First-principles data

Q: What does DFT (LDA) give for ordered InAs₀.₇₅P₀.₂₅ [P-43m, cubic] (remark: doubtful)?
A: The shear modulus (Hill average) is 23.96 GPa, the Young's modulus (Hill average) is 63.70 GPa, the elastic constant C11 is 84.29 GPa, the elastic constant C12 is 51.29 GPa, the elastic constant C44 is 30.76 GPa and the Poisson's ratio (Hill average) is 0.330.

Q: What does DFT-PBE give for Ga₃PAs₂ [P3m1, trigonal]?
A: The shear modulus (Hill average) is 44.02 GPa, the Young's modulus (Hill average) is 108.0 GPa, the elastic constant C11 is 131.7 GPa, the elastic constant C12 is 37.03 GPa and the elastic constant C13 is 29.10 GPa.

Q: What does SevenNet-l3i5 (machine-learned potential) give for Pd₂EuPAs [P4mm, tetragonal]?
A: The shear modulus (Hill average) is 32.03 GPa, the Young's modulus (Hill average) is 87.19 GPa, the elastic constant C11 is 159.4 GPa, the elastic constant C12 is 74.98 GPa, the elastic constant C13 is 81.57 GPa and the elastic constant C33 is 147.1 GPa.

Q: What does GFN1-xTB (tight binding) give for zinc-blende aluminum monophosphide [F-43m, cubic]?
A: The shear modulus (Hill average) is 37.88 GPa, the Young's modulus (Hill average) is 96.22 GPa, the elastic constant C11 is 103.1 GPa, the elastic constant C12 is 53.10 GPa, the elastic constant C44 is 50.02 GPa and the Poisson's ratio (Hill average) is 0.270.

Task: estimate the PET-OMat-S (machine-learned potential) result for Cr₂VWMn₄ intermetallic [R-3m, rhombohedral].
Answer: shear modulus (Hill average) 101.5 GPa, Young's modulus (Hill average) 263.8 GPa, elastic constant C11 353.4 GPa, elastic constant C12 154.5 GPa, elastic constant C13 150.4 GPa and elastic constant C33 356.8 GPa

Q: What does PET-OMat-S (machine-learned potential) give for the molybdenum niobium germanide Mo₂NbGe₆ [C222, orthorhombic]?
A: The shear modulus (Hill average) is 94.31 GPa, the Young's modulus (Hill average) is 233.6 GPa, the Poisson's ratio (Hill average) is 0.238, the longitudinal speed of sound in a polycrystal is 5.712 km/s, the transverse speed of sound in a polycrystal is 3.348 km/s and the elastic Debye temperature is 440.4 K.

Task: estimate the PET-OMat-S (machine-learned potential) result for the lanthanum scandium aluminum oxide La₃ScAl₂O₉ [P4/mmm, tetragonal].
Answer: shear modulus (Hill average) 56.80 GPa, Young's modulus (Hill average) 154.0 GPa, elastic constant C11 323.2 GPa, elastic constant C12 99.81 GPa, elastic constant C13 104.7 GPa and elastic constant C33 331.5 GPa

Q: What does PET-OMAD-S+D3(BJ) (machine-learned potential) give for ordered ZnS₀.₈Te₀.₂ [R3m, rhombohedral]?
A: The shear modulus (Hill average) is 29.51 GPa, the Young's modulus (Hill average) is 77.95 GPa, the elastic constant C11 is 118.7 GPa, the elastic constant C12 is 52.07 GPa, the elastic constant C13 is 44.21 GPa and the elastic constant C33 is 133.8 GPa.

Task: estimate the DFT-PBEsol result for cubic PbTiO3 [Pm-3m].
Answer: shear modulus (Hill average) 98.77 GPa, Young's modulus (Hill average) 252.5 GPa, energy relative to the R3m structure 11.13 meV/atom, Poisson's ratio (Hill average) 0.278 and longitudinal speed of sound in a polycrystal 6.208 km/s
As measured, PbTiO3 (P4mm) has a Young's modulus of 81 GPa (298 K). As measured, PbTiO3 (perovskite, P4mm) has a Poisson's ratio of 0.2 (ceramic, approximate).

Q: What does PET-OMat-S (machine-learned potential) give for PdPtSi2 [P21/m]?
A: The shear modulus (Hill average) is 64.58 GPa and the Young's modulus (Hill average) is 170.4 GPa.

Task: estimate the MACE-MPA-0 (machine-learned potential) result for Pd₃PtGe₂Si₂ [Amm2, orthorhombic].
Answer: shear modulus (Hill average) 47.86 GPa, Young's modulus (Hill average) 128.4 GPa, Poisson's ratio (Hill average) 0.341, longitudinal speed of sound in a polycrystal 4.485 km/s, transverse speed of sound in a polycrystal 2.202 km/s and elastic Debye temperature 298.2 K

Q: What does MACE-MPA-0 (machine-learned potential) give for vanadium(II) oxide (VO) [Pm-3m, cubic]?
A: The shear modulus (Hill average) is 55.91 GPa, the Young's modulus (Hill average) is 147.9 GPa, the elastic constant C11 is 188.5 GPa, the elastic constant C12 is 113.9 GPa, the elastic constant C44 is 73.33 GPa and the Poisson's ratio (Hill average) is 0.322.